Q: What does harmonic transition-state theory on RPBE//rev-vdW-DF2 give for the reaction Ru(CO)5* + O* → Ru(CO)4* + CO2* on Ru(0001) (remark: only an estimate, as no saddle converged; a reactant or product has no intact minimum)?
A: The log₁₀(k_−1/s⁻¹), reverse step, per site with θ = 1 for each reacting adsorbate, T = 300 °C is 5.1.

Q: What does DFT (PBEsol) give for Co interstitial migration in ferroelectric orthorhombic HfO2 (path: the lowest for long-range travel along one line, charge +3) (remark: a change of spin could lower the barrier; the supercell may bias an open shell's anisotropy; not checked against measurements)?
A: The strain derivative of the migration barrier for biaxial strain in the (001) plane (tensile positive) is 54 meV/% and the strain derivative of the migration barrier for uniaxial stress along [100] (tensile strain positive) is 44 meV/%.

Q: What does rev-vdW-DF2 give for SiF2N(CH3)2 adsorbed on Si-terminated tetragonal WSi2(112)?
A: The net Bader charge of the adsorbate is -0.46 e, the adsorption-induced work function shift Δφ for a surface area of 1.24 nm² per adsorbate is -0.50 eV and the highest adsorbate normal-mode frequency (harmonic approximation) is 3042 cm-1.

Task: estimate the PBEsol on HSE06 geometries result for the Zn–Zn complex (Zn(Ga)–Zn(Ga)) in InGaZnO4 (P2/m) (Ga and Zn ordered in rows, charge -1, spin 1/2, about Cs symmetry, nucleus: Zn with 4 O at 1.96 to 2.04 Å, part of the defect, 2.04 Å from the atom with the most spin, mean of 2 alike) (remark: the isotropic part lacks core polarization).
Answer: ⁶⁷Zn Fermi contact parameter a -11.7 MHz and ⁶⁷Zn dipolar hyperfine coupling T (A∥ = a_iso + 2T) -1.15 MHz

Task: estimate the ωB97M-V//PBE0-D3(BJ) result for the gas-phase reaction W(NMe2)5 → WH(NMe2)4 + MeN=CH2 (remark: not checked against measurements; the saddle lies below the separated products).
Answer: one-step enthalpic barrier at 298 K 123.9 kJ/mol, one-step free-energy barrier, ΔG‡, at T = 298 K and p = 1 bar 123 kJ/mol, one-step free-energy barrier, ΔG‡, at T = 500 K and p = 1 bar 122 kJ/mol and one-step free-energy barrier, ΔG‡, at T = 700 K and p = 1 bar 121 kJ/mol

Q: What does DFT (PBEsol) give for L12 NbRh3 (remark: not checked against measurements)?
A: The G/A (ballistic) across (001) is 0.832 ×10¹⁵ S/m², the G/A (ballistic) across (110) is 0.802 ×10¹⁵ S/m², the G/A (ballistic) across (111) is 0.810 ×10¹⁵ S/m² and the ballistic conductance per area, mean over all planes is 0.816 ×10¹⁵ S/m².

Task: estimate the r²SCAN+rVV10 result for the reaction Si-O + HF → Si-F + H-O of one molecule with one Si-O bond in porous organosilica glass (SiCOH) with Me/Si = 2/3 (simulation cell: Si27C18O45H54) (at the bond with the most stable TS found) (remark: barely checked against measurements; the glass is a bond-switching model; probably about 0.2 eV too low, to judge by coupled cluster on molecules).
Answer: reaction barrier measured from the molecule's most stable state beside the bond 1.10 eV

Task: estimate the rev-vdW-DF2 result for the surface reaction MoOCl4(a) → MoCl4(a) + O(a) on the Si termination of hexagonal MoSi2(10-11) (remark: this method missed its lab check; it probably has a faster way to split; only an estimate, as no saddle converged; further bonds break past the saddle).
Answer: reaction barrier measured from the adsorbed reactant 0.63 eV and TS energy vs. gas-phase reactant -2.63 eV

Q: What does rev-vdW-DF2 give for CH3CH(a) → CH2CH(a) + H(a) on the Cu(111) facet (remark: this method missed its lab check)?
A: The reaction barrier measured from the adsorbed reactant is 0.82 eV.

Q: What does ωB97M-V//ωB97X-D3(BJ) give for gas-phase negative ion formation via e⁻ + SbO(OH)2 → Sb(OH)2 + O⁻ (remark: not checked against measurements)?
A: The Eth (thermochemical, 0 K) is 1.77 eV.

Q: What does rev-vdW-DF2 give for Mo(C6H6)2 adsorbed on the Si-terminated Mo3Si(110) surface (remark: this method missed its lab check)?
A: The binding energy to the surface (negative if bound) is -0.98 eV and the formation energy w.r.t. Mo(s) + CH4(g) + H2(g) is 13.24 eV.

Q: What does HSE06 on r²SCAN geometries give for an O atom (bonded to 1 In and 2 Ga; 2.79 Å from the defect) at an O vacancy (charge 0; the missing O was bonded to 1 In, 1 Ga and 2 Zn; nearest metals Ga at 1.7 Å, Zn at 1.7 Å, In at 1.8 Å, Zn at 2.3 Å and In at 3.4 Å) in amorphous In-Ga-Zn oxide (In:Ga:Zn = 1:1:2) (remark: such values missed their lab check; a learned potential made the glass; the sign means little, as η is near 1)?
A: The NQCC C_Q for ¹⁷O is -4.96 MHz.

Task: estimate the r2SCAN meta-GGA result for TiSi2 (Fddd) (C54, lattice parameters b < a < c, under purely uniaxial tensile stress in the [011] direction).
Answer: transverse strain along [100] at 1% tensile strain 0.0 %, transverse strain along [100] at 2.5% tensile strain -0.1 %, transverse strain along [100] at 5% tensile strain -0.3 %, transverse strain along [100] at 7.5% tensile strain -0.5 % and transverse strain along [100] at 10% tensile strain -0.7 %

Task: estimate the RPBE//r²SCAN+rVV10 result for the reaction NH3(g) → NH2* + H* (dissociative adsorption) at the two atoms of one dimer (bare Ge and bare Ge) on clean Si(001)-(2×1) (2.36 nm² simulation cell) (remark: r2SCAN+rVV10 missed its lab check on barriers; the adsorbed state is at another site).
Answer: energy barrier measured from the adsorbed state 1.73 eV

Task: estimate the HSE06 on r²SCAN geometries result for an O atom (bonded to 1 In and 3 Zn; 2.94 Å from the defect) at an O vacancy holding one H (charge -1; as H on metal; the missing O was bonded to 2 In and 2 Zn; nearest metals Zn at 1.8 Å, In at 2.0 Å, Zn at 2.3 Å, In at 2.7 Å and In at 3.7 Å) in amorphous phase of In-Ga-Zn-O with 5:1:6 cation stoichiometry (remark: such values missed their lab check; a learned potential made the glass; it may ionize in a larger cell; metals trap two of the electrons, and in HSE06 such forms are almost never as stable as charge +1).
Answer: NQCC C_Q for ¹⁷O -2.09 MHz

Q: What does rev-vdW-DF2 give for Ni(CH2CHCH2)2 adsorbed on δ-Ni2Si(100) (b < a < c setting) with Ni termination?
A: The smallest bond length between Ni of the adsorbate and Si of the surface is 2.29 Å, the minimum Ni-Ni bond length between adsorbate and surface is 2.50 Å, the smallest bond length between C of the adsorbate and Ni of the surface is 2.05 Å, the smallest bond length between H of the adsorbate and Ni of the surface is 1.77 Å, the length of the longest C-C bond within the adsorbed species is 1.47 Å and the longest Ni-C bond length in the adsorbate is 2.08 Å.

Task: estimate the B2GP-PLYP-D3(BJ)//ωB97X-D3(BJ) result for the gas-phase dissociative electron attachment e⁻ + ScCl3(OMe2) → ScCl3⁻ + Me2O (remark: not checked against measurements).
Answer: Eth (thermochemical, 0 K) -0.19 eV

Task: estimate the optB88-vdW//r²SCAN+rVV10 result for Mo(CO)6 adsorbed on a full inhibitor layer of bis(dimethylamino)dimethylsilane (bound by SiMe2(NMe2)2 → SiC6H17N2* + ½ H2; 2.0 per nm²) on clean (110) facet of Mo (1.54 nm² periodic slab model) (remark: not checked against measurements).
Answer: non-dissociative adsorption energy (negative if bound) -0.66 eV

Task: estimate the HSE06 on r²SCAN geometries result for a Ga atom (bonded to 5 O; 3.86 Å from the defect) at an O vacancy holding two H (charge 0; as two H on metals; the missing O was bonded to 1 In, 2 Ga and 1 Zn; nearest metals Zn at 1.9 Å, Ga at 2.0 Å, In at 2.2 Å, Ga at 3.0 Å and Ga at 3.2 Å) in amorphous phase of In-Ga-Zn-O with 1:2:1 cation stoichiometry (remark: such values missed their lab check; a learned potential made the glass; includes a lasting rearrangement of the glass).
Answer: ⁷¹Ga C_Q 13.5 MHz

Q: What does r²SCAN+rVV10 with HSE06 band edges give for an Y substitutional on As (Y(As)) in α-As2Se3 (4e position, CN = 3 (Se), average neighbour distance 2.42 Å)?
A: The zero-phonon line energy E_ZPL for capture of an electron by the defect with charge +2 is 1.47 eV, the relaxation energy for electron capture in charge state +2 is 0.79 eV, the mean phonon energy Eph for capture of an electron by the +2 charge state is 9 meV, the lower bound on the Huang–Rhys factor S for electron capture in charge state +2 is 89.3, the classical barrier for nonradiative electron capture in the +2 charge state is 0.15 eV and the luminescence band width at room temperature for capture of an electron by the defect with charge +2 is 0.48 eV.

Q: What does HSE06 hybrid DFT give for amorphous quaternary In-Ga-Mg-O oxide, In:Ga:Mg = 1:1:1 by atom count (remark: a learned potential made the glass; not checked against measurements)?
A: The In weight in the highest occupied state is 3 %, the Ga weight in the highest occupied state is 1 %, the Mg weight in the highest occupied state is 2 % and the O weight in the highest occupied state is 95 %.

Task: estimate the PBE0-D3(BJ)//ωB97X-D3(BJ) result for the gas-phase dissociative ionization e⁻ + TeMe2 → TeMe + CH3⁺ + 2 e⁻ (remark: not checked against measurements).
Answer: Eth (thermochemical, 0 K) 12.19 eV

Task: estimate the PBEsol + non-self-consistent spin-orbit coupling on rescaled r²SCAN geometries result for a free-standing 3.02 nm thick (111) film of W (Im-3m) (33 atomic layers, 300 K, current along [10-1]) (remark: not checked against measurements).
Answer: ballistic electrical conductance per unit width with a rigid -0.2 eV shift of the Fermi level 17.0 G₀/nm, ballistic electrical conductance per unit width with a rigid -0.1 eV shift of the Fermi level 14.6 G₀/nm, ballistic electrical conductance per unit width with a rigid +0.1 eV shift of the Fermi level 13.8 G₀/nm and ballistic electrical conductance per unit width with a rigid +0.2 eV shift of the Fermi level 15.1 G₀/nm

Q: What does ωB97M-V//PBE0-D3(BJ) give for the gas-phase reaction Te(OiPr)2 + NH3 → Te(NH2)(OiPr) + iPrOH (remark: not checked against measurements; the barrier from the reactants' complex may be much higher)?
A: The ΔH^‡ at 298 K for one step, referenced to isolated reactants is 80.2 kJ/mol, the single-step activation free energy from separated reactants at 298 K and 1 bar is 126 kJ/mol, the single-step activation free energy from separated reactants at 500 K and 1 bar is 158 kJ/mol and the single-step activation free energy from separated reactants at 700 K and 1 bar is 190 kJ/mol.

Task: estimate the ωB97M-V//ωB97X-D3(BJ) result for the gas-phase dissociation GeF4(PMe3)⁺ (in loosely held pieces) → GeF3(PMe3)⁺ (as loosely held pieces) + F (remark: not checked against measurements).
Answer: 0 K dissociation energy 1.78 eV

Task: estimate the RPBE + transition-state theory with r²SCAN vibrations result for interstitial Cu (Cu(i)) in CuAl (C2/m) (beta = 125°) (remark: the same calculation in r2SCAN missed its lab check on diffusion in compounds).
Answer: base-10 logarithm of the b-axis defect diffusivity in cm²/s at 300 °C -11.9

Q: What does PBEsol (partly with r²SCAN force constants) + T-matrix and Boltzmann transport give for a C substitutional on N (C(N)) in β-Si3N4 (1 × 10²⁰ cm⁻³ defects of charge -1 at the N(2c) site on the C3 axis, excluding scattering by free carriers) (remark: the same calculation in r2SCAN missed its lab check on dopants that give free carriers; the defect's scattering is probably a little low; the change in the bonds probably reaches beyond the atoms calculated; this method makes the pure crystal's conductivity far too high)?
A: The defect contribution to the mean phonon scattering rate at 2 THz is 0.14 ns⁻¹, the defect contribution to the mean phonon scattering rate at 3 THz is 0.90 ns⁻¹, the defect contribution to the mean phonon scattering rate at 4 THz is 2.0 ns⁻¹, the defect contribution to the mean phonon scattering rate at 6 THz is 16 ns⁻¹, the defect contribution to the mean phonon scattering rate at 8 THz is 26 ns⁻¹ and the defect contribution to the mean phonon scattering rate at 12 THz is 19 ns⁻¹.

Task: estimate the RPBE result for Al self-adatom on fcc Al(331) (extended 135-site supercell, bulk-truncated surface) (remark: not checked against measurements).
Answer: formation energy with respect to the bulk 0.11 eV

Task: estimate the rev-vdW-DF2 result for a parallel bilayer of PtS2 on GaS in AbbA CaB stacking (sites lettered from the bottom, anions in capitals, strained to a common lattice) (remark: not checked against measurements; sensitive to the choice of valence shells).
Answer: total energy with respect to AbbA BcA stacking 3.61 meV per unit cell and spacing of the atomic planes bounding the van der Waals gap 3.000 Å

Task: estimate the r2SCAN meta-GGA result for an O atom (bonded to 1 Ga and 3 Zn; 3.93 Å from the defect) at interstitial H (charge -1; as a hydroxyl; nearest metals Ga at 2.4 Å, Ga at 2.5 Å, Zn at 2.5 Å, Ga at 2.7 Å and Ga at 2.9 Å) in amorphous Ga-Zn-O with Ga:Zn = 1:1 (remark: not checked against measurements; a learned potential made the glass; metals trap two of the electrons, and in HSE06 such forms are almost never as stable as charge +1; includes a lasting rearrangement of the glass; without the cell's charged background, about 0.2 eV higher per unit of positive charge; with the core hole its sign may differ).
Answer: O 1s BE shift (initial state only) vs. mean O BE of the defect-free film -0.21 eV and O 1s BE shift (initial state only, same atom, defective minus pristine) 0.03 eV

Q: What does r2SCAN meta-GGA give for an O atom (bonded to 1 Ga and 2 Zn at 1.82 to 1.94 Å) in amorphous phase of In-Ga-Zn-O with 1:1:4 cation stoichiometry (defect-free quenched configuration #4) (remark: such values missed their lab check; a learned potential made the glass)?
A: The NQCC C_Q for ¹⁷O is 5.49 MHz and the asymmetry parameter η of the electric field gradient tensor is 0.70.

Q: What does HSE06 hybrid DFT give for As on a lattice site (As(C)) in diamond (C) (charge 0, spin 1/2, about C3v symmetry, nucleus: As with 4 C at 1.77 to 1.79 Å, part of the defect and with the most spin) (remark: the cell is far too small for this state; the isotropic part lacks core polarization; in a test radical the isotropic part was over 25% off the all-electron value)?
A: The isotropic hyperfine coupling to arsenic-75 is 12.2 MHz and the b(⁷⁵As) (anisotropic hf term, A∥ = a + 2b) is 31.1 MHz.